Calculated properties

[r²SCAN] Pd5AlTe in #123: Pd 4d projected DOS at the Fermi level (states/eV per Pd atom) = 0.35, Al 3p projected DOS at the Fermi level (states/eV per Al atom) = 0.41, Te 5s projected DOS at the Fermi level (states/eV per Te atom) = 0.096, Te 5p projected DOS at the Fermi level (states/eV per Te atom) = 0.58
[r2SCAN shifted to the HSE06 gap] Na2YMoO4(PO4) in #73: photon energy at which the direct absorption coefficient reaches 1 μm⁻¹ = 5.79 eV, calculated energy difference ΔE (absorption onset minus band gap) = 0.03 eV, photon energy at which the direct absorption coefficient reaches 10 μm⁻¹ = 6.04 eV, direct-transition absorption coefficient α(589 nm) = 0.00 per μm, ideal PCE at 0.5 μm absorber thickness (direct transitions only) = 0.0 %
[r2SCAN+rVV10] Cs3Ag2PdCl9 in #164: plasma frequency = 1.33 eV, r.m.s. Fermi speed = 3.07 ×10⁵ m/s, product of electrical resistivity ρ and carrier mean free path λ = 88.8 ×10⁻¹⁶ Ω m², lowest Drude plasma frequency = 1.33 eV, ωp,max = 1.35 eV, ρλ product along the best axis = 85.4 ×10⁻¹⁶ Ω m²
[r²SCAN] Y3Ni4Sn2Si2 in Immm: density of states at the Fermi level with spin-orbit coupling = 0.67 per eV per atom
[r²SCAN] titanium monotelluride (TiTe) in #187: Im ε_inter at ħω = 0.5 eV = 30, Im ε_inter at ħω = 0.75 eV = 30, Im ε_inter at ħω = 1 eV = 32, Im ε_inter at ħω = 1.25 eV = 22, Im ε_inter at ħω = 1.5 eV = 17, Im ε_inter at ħω = 2 eV = 18
[r2SCAN+U shifted to the HSE06 gap] LiMn2SnO6 in #1: n(589 nm) at 20° from the a axis = 2.56, refractive index n for 589 nm light polarised at 15° to the c axis = 2.71, n (λ = 589 nm, E at 25° to b) = 3.17
[r²SCAN] Ta5NbC4 in #12: Vzz(Nb) = -0.90 ×10²¹ V/m², (Vxx − Vyy)/Vzz at the Nb site = 0.28, size of the Nb NMR quadrupolar coupling CQ = 6.93 MHz, maximum niobium nuclear quadrupole resonance (NQR) frequency = 1.15 MHz
[r²SCAN] Ti3Ni2IrAl3 in P-62m: CIELAB lightness = 79, a* coordinate in CIELAB color space = -2, CIELAB b* = 4, chroma in the CIE L*a*b* colour space = 4